DFT results

According to PET-MAD-S 1.6+D3(BJ) (machine-learned potential), tellurium disulfide in C2 (remark: doubtful: it relaxed to a cell whose proportions differ from the given one's by over 8%) has a softest optical mode frequency at q = 0 (negative if unstable) of 131.0 cm⁻¹.

According to hybrid DFT (HSE06), CaAu4P2 in R-3m has a V/N of 19.0 Å^3/atom.

According to PBEsol+SOC, CoSnCl2F4 in P-1 has a largest on-site spin moment of 2.599 Bohr magnetons and a maximum absolute local orbital moment of 0.237 Bohr magnetons.

According to DFT (PBEsol), MoRuRhPt in Pmmm has an electron-phonon resistivity at 300 K of 18.8 uOhm cm.

At the DFT (r2SCAN) level, Ba3AsCl3 in Pm-3m shows a calculated bandgap energy of 1.25 eV.

At the DFT (PBEsol) level, MgHfZn4 in P6/mmm shows a stiffness matrix element C33 of 129.8 GPa, a stiffness matrix element C44 of 33.13 GPa, a direction-averaged ω_p of 5.515 eV, a Drude plasma frequency for light polarized in the basal plane of 5.356 eV, a Drude plasma frequency for light polarized along c of 5.822 eV and a mean ρ_0 × λ over crystal directions of 13.23 10⁻¹⁶ Ω m².

At the optB88-vdW level, Na2H2SSe in Pm shows a V/N of 18.3 Å^3/atom.

At the DFT (r2SCAN) level, dihafnium nitride in P42/mnm shows a DOS near E_F (about ±0.4 eV) of 0.381 states/eV per atom and an ω_max(Γ) of the simulation cell of 559.4 cm⁻¹.

According to PBEsol0, InFeF6 in P-1 (-1.5% uniaxial strain along [11-20], other dimensions held) has a largest on-site spin moment of 4.265 Bohr magnetons.

According to rev-vdW-DF2, ZnTl2SiP4 in I-42m has a stiffness matrix element C13 of 50.15 GPa, a stiffness matrix element C33 of 92.42 GPa, a stiffness matrix element C44 of 44.74 GPa, a Poisson's ratio (Voigt–Reuss–Hill average) of 0.278, a polycrystalline longitudinal sound velocity of 4.402 km/s and an aggregate shear-wave velocity V_S of 2.440 km/s.

According to hybrid DFT (HSE06), RuPtAl2 in P4/mmm has a softest optical mode frequency at q = 0 (negative if unstable) of 143.3 cm⁻¹.

At the HISS level, Sr2Cu in Pnnm (on the lattice of Sr2Au) shows a softest optical mode frequency at q = 0 (negative if unstable) of 31.97 cm⁻¹.

At the optB86b-vdW level, TaWSe2Te2 in P3m1 (remark: doubtful: it includes the strain energy of another functional's geometry) shows a formation enthalpy of -0.40 eV per atom.

According to DFT (PBEsol), YAlCO in R-3m has a stiffness matrix element C13 of 103.4 GPa, a stiffness matrix element C33 of 272.1 GPa, a stiffness matrix element C44 of 112.1 GPa, a Poisson's ratio (Voigt–Reuss–Hill average) of 0.227, a polycrystalline longitudinal sound velocity of 8.226 km/s and an aggregate shear-wave velocity V_S of 4.886 km/s.

At the hybrid DFT (HSE06) level, GaAl2Sb3 in Immm shows a V/N of 22.8 Å^3/atom.

According to mBEEF, CsInCl2 in R-3m (on the lattice of CsInBr2) has a calculated bandgap energy of 3.63 eV.

At the DFT (r2SCAN) level, Ti6IrBi in Pm-3 (remark: without LO-TO splitting) shows a maximum zone-center phonon frequency (no LO-TO splitting) of 319 cm⁻¹.

At the DFT (r2SCAN) level, LuSc3N2O3 in Cm (remark: doubtful) shows a m_h* (harmonic average over directions) of 3.106 m0.

According to r²SCAN+rVV10, LiInTe2 in P-3m1 (+0.75% uniaxial strain along [11-20]) has a V/N of 26.9 Å^3/atom.

According to PET-OMat-S (machine-learned potential), Au4Ge4BiSb3 in P3m1 (remark: doubtful: it relaxed to a cell whose proportions differ from the given one's by over 8%) has a stiffness matrix element C44 of 15.48 GPa, an ω_max(Γ) of the simulation cell of 149.1 cm⁻¹, a Poisson's ratio (Voigt–Reuss–Hill average) of 0.402, a polycrystalline longitudinal sound velocity of 2.325 km/s, an aggregate shear-wave velocity V_S of 0.941 km/s and an elastic Debye temperature θ_D of 111.1 K.

According to DFT (PBEsol), CoTe5 in P2/m has a V/N of 27.3 Å^3/atom.

At the DFT (PBEsol) level, ordered HgS0.625Te0.375 in P3m1 shows a V/N of 28.6 Å^3/atom.

According to hybrid DFT (HSE06), MgZn4Te5 in I-4 has a calculated bandgap energy of 2.53 eV.

According to r²SCAN+D3(BJ), SrCaAlTaO6 in F-43m has a m_e* of 0.80 m0.